With HSE, we obtain for a Si3≡Si• dangling bond near the Al₂O₃/Si(001) interface (0.9 Å inside the Si from interface 1, where its top (001) surface meets Al₂O₃) (remark: one site in one model; shallow levels aren't counted) a preferred charge state for a Fermi level at the Si valence-band edge of 1 e and a stable charge state with the Fermi level at the conduction band minimum of Si of -1 e.